First-principles data

When a (100)-oriented As6CTm8 surface (Fm-3m) is calculated with r2SCAN, the surface energy is 0.8 J/m2.

We ran r2SCAN on a (211)-oriented D03 CoFe3 surface and found that its surface energy is 2.8 J/m2.

When a (201)-oriented Ba16CuGa4N16Zn3 surface (Pmmm) is calculated with r2SCAN+rVV10, the surface energy is 0.8 J/m2.

When a (10-11)-oriented BaCuGe surface (P6_3/mmc) is calculated with PBEsol, the surface energy is 0.8 J/m2.

We ran r2SCAN on a (001)-oriented Ge2Pt2Sr surface (I4/mmm) and found that its surface energy is 1.0 J/m2.

We ran r2SCAN on a (101)-oriented Au2BaSb4Y2Zn surface (I-42d) (remark: perhaps lowered by a distortion) and found that its surface energy is 0.6 J/m2.

When the (124) surface of Zn3AlPS3 (Amm2) is calculated with r2SCAN, the surface energy is 0.7 J/m2.

When the (211) surface of CdAsP (I212121) is calculated with r2SCAN, the surface energy is 0.6 J/m2.

We ran r2SCAN+U+rVV10 on the (0001) surface of MnV5Cl12 (P-3m1) and found that its surface energy is 0.1 J/m2.

We ran r2SCAN on the (010) surface of SnW2O8 (P2/c) and found that its surface energy is 0.4 J/m2.

When a (101)-oriented Al2Ga3La2O12Y surface (I4_1/acd) is calculated with r2SCAN (remark: may be polar), the surface energy is 1.7 J/m2.

When a (001)-oriented CaFeO4Y surface (Cmc2_1) is calculated with r2SCAN+U, the surface energy is 1.1 J/m2.

When a (010)-oriented Ag2AsCd2GaSe6 surface (Cm) is calculated with r2SCAN, the surface energy is 0.2 J/m2.

When a (100)-oriented N6NdPrW2 surface (P2_1/m) is calculated with r2SCAN, the surface energy is 0.9 J/m2.

When a (101)-oriented ordered WGe0.5Si1.5 surface (P4mm) is calculated with r2SCAN, the surface energy is 2.0 J/m2.

When the (11-4) surface of Ta8MoGa2Sn (C2/c) is calculated with r2SCAN, the surface energy is 2.2 J/m2.